Simulation summary

F interstitial in amorphous In-Ga-Zn-O (In:Ga:Zn = 1:1:2), Fermi energy at E_C, chemical potential set by ½F2 by DD-PBE0 (remark: a learned potential made the glass; not checked against measurements) => standard deviation over sites of the formation energy (charge -1) 0.35 eV
shorted metal-ferroelectric-metal structure of Pca2_1 HfO2(001) with Rh(111) as top and bottom electrodes, 8 cation layers thick, fcc Rh strained to match the film, abrupt interfaces, single domain, polarization referenced to cubic fluorite by r2SCAN+rVV10 (remark: the same calculation in HSE06 missed its lab check; the electrode is strained by up to 5.8%) => electron barrier (interface that the polarization points away from) 2.55 eV, electron barrier (interface that the polarization points toward) 2.96 eV, hole barrier (interface that the polarization points away from) 2.46 eV, hole barrier (interface that the polarization points toward) 2.05 eV
SnO2 (tetragonal, P42/mnm) with 2.08% Cl occupancy of the O site (1.1×10²¹ cm⁻³), host at its undoped r2SCAN lattice constants, regularly spaced neutral dopants with local mm2 symmetry, without spin-orbit effects by HSE06 on r2SCAN geometries (remark: this method missed its lab check; another form is close in energy, and other methods may prefer it) => calculated change in the band gap (undoped host with as many electrons in jellium) -0.113 eV, rise of the absorption edge (undoped host with as many electrons in jellium) 1.437 eV, optical effective mass (undoped host with as many electrons in jellium) 0.377 m_e, unscreened plasma energy (undoped host with as many electrons in jellium) 2.05 eV
wurtzite AlN with 33.3% Y on the cation sublattice, film orientation (0001), +1% biaxial strain, Al32Y16N48 simulation cell, one quasi-random structure by PBEsol (remark: not checked against measurements) => lattice constant a 3.384 Å, lattice constant c 5.092 Å
the gas-phase dissociative ionization e⁻ + Zr(NEtMe)2 → Zr(NEtMe)⁺ (rearranged) + NEtMe + 2 e⁻ by r2SCAN-D4//ωB97X-D3(BJ) (remark: not checked against measurements; a ground state's spin is unsure) => thermochemical threshold energy at 0 K 9.23 eV
third transition state in the aqueous cleavage of the Si-O bond of SiF3-OSi(OH)3 (a cluster model of SiO2) by NH2OH (by its O), 3 further explicit waters, etchant at 1 mol/L, associative path; at this point: Si-O breaks and 2 H transfers by B3LYP-D4/C-PCM => Si-O distance (bond to the leaving group) 1.901 Å, magnitude of the imaginary frequency 432 cm-1
a-SiO2 slab with 4.1 surface OH per nm², H2O adsorbed on a full inhibitor layer of bis(dimethylamino)dimethylsilane (bound by SiMe2(NMe2)2 + H* → SiC4H12N* + C2H7N; 2.1 per nm²), A = 1.45 nm² per cell by transition-state theory on rev-vdW-DF2//r2SCAN+rVV10 (remark: r2SCAN+rVV10 missed its lab check on layers' densities and losses; one patch of a glass that a learned potential made; the slab has a lower form) => Arrhenius activation energy of molecular desorption (250 °C) 0.56 eV, log10 of the rate constant of molecular desorption in s⁻¹ (150 °C) 10.3, log10 of the rate constant of molecular desorption in s⁻¹ (250 °C) 11.6, log10 of the rate constant of molecular desorption in s⁻¹ (350 °C) 12.5, log10 of the rate constant of molecular desorption in s⁻¹ (450 °C) 13.1
amorphous mixed oxide of indium, gallium and zinc in the atomic proportions 2:1:2, Zn atom (neighbours O at 1.97, 1.99 and 2.05 Å; H at 1.63 Å; nearest metal Zn at 2.85 Å; 1.63 Å from the defect) at an O vacancy holding two H (charge 0; as two H on metals; the missing O was bonded to 1 In, 1 Ga and 2 Zn; nearest metals Zn at 2.0 Å, Zn at 2.0 Å, Ga at 2.5 Å, In at 2.8 Å and Zn at 3.1 Å) by HSE06 on r2SCAN geometries (remark: such values missed their lab check; a learned potential made the glass; includes a lasting rearrangement of the glass) => quadrupole coupling C_Q of ⁶⁷Zn 27.1 MHz, field-gradient asymmetry η 0.30